r2SCAN+SOC predicts that a neutral Cu_i center in thallium indium iodide TlIn4I5 in Immm (30-atom cell, from the pure elements) (remark: doubtful: it includes the strain energy of another functional's geometry) has an E_form of 2.14 eV.
rev-vdW-DF2 predicts that a W_Ba center in EuGe2-type BaSi2 (1 in 9) (remark: doubtful: it includes the strain energy of another functional's geometry) has a substitutional energy of 4.27 eV.
hybrid DFT (HSE06) predicts that a neutral V_Ir center (9-fold site) in Sc-Ir compound Sc5Ir3 in P-1 (32-atom cell) has a density of electronic states g(E) within roughly 0.4 eV on either side of the Fermi level of 0.571 states/eV per atom.
PET-MAD-S 1.6 (machine-learned potential) gives the cadmium zinc sulfide CdZn3S4 in Cm a volume per atom of 21.0 Å³/atom.
rVV10 predicts that a Br_Te center (site 4 of 4) in Ga8Te4SeS3 in Pm (1 in 8) (remark: doubtful) has a calculated maximum gap around the Fermi energy of 0.265 eV.
DFT (PBEsol) gives Rb2NaP in P63/mmc (remark: doubtful) a hole effective mass (harmonic mean over directions) of 1.055 m0.
SevenNet-l3i5 (machine-learned potential) gives a Hg_In center in Hf-Co-Pt-In compound HfCoPtIn in R3m (1 in 8) a substitutional energy of 0.63 eV.
SevenNet-0 (machine-learned potential) predicts that the barium indium oxide Ba2In2O5 in P4/mmm has an E_f of -2.05 eV/atom.